Simulation summary

## L11 PtCu in R-3m, +1.6% biaxial strain in the (10-10) plane, other dimensions held
EAM (force field) results
strain energy per atom: 8.179 meV/atom
mean in-plane stress (negative in compression): 6.211 GPa